Computed values

According to DFT (r2SCAN), the Th5Co2(11-1) surface (space group C2/c) (spin-unpolarized) has a surface energy of 1.2 J/m².
According to DFT (r2SCAN), the Ca2BeP2(130) surface (space group Cmc21) has a surface energy of 0.8 J/m².